Simulation summary

1. Ti5Al2Sb in I4/mcm: r²SCAN quadrupole coupling size (Sb) 25.9 MHz, highest NQR line (Sb) 7.74 MHz
2. YScRu in P-62m, #189: r²SCAN reflectance (450 nm) 58 %, reflectance (550 nm) 58 %, reflectance (633 nm) 55 %, reflectance (650 nm) 56 %
3. Pb3Zn3PoO6(PO4)2 in P321, #150: r²SCAN electron mass (in the ab plane) 23 m_e, electron mass (along c) 19 m_e
4. SrZr2Se4 in Cmcm, #63: HSE06 calculated band gap 0.00 eV